Mg2Au2Ag3 (space group C2/m), (100) surface, 4.4 Å film by MS0 → work function 3.73 eV
Ru₂NiCu (space group P4/mmm, No. 123), (110) surface, 5.4 Å slab by HSE06 → work function 4.75 eV
Sc₂CuS, (110) surface slab, thickness: approx. 10 Å, indexing: ordered cell by PBEsol → work function 3.05 eV
MoGeSi (space group P4/mmm, No. 123), (110) surface, 9.2 Å slab by HSE06 → work function 4.24 eV